{"formula": "K2PtCl4", "sg": "P4/mmm", "xc": "HSE", "calculated least direct gap [eV]": 3.38}